Computed values

| Formula | Space group | Method | Remark | Formation energy per atom [eV atom⁻¹] |
|---|---|---|---|---|
| hexagonal Ti6InSn2 | No. 189 | HSE06 | - | -0.18 |
| tetragonal YScV2O8 | No. 119 | LDA | doubtful: it includes the strain energy of another functional's geometry | -3.27 |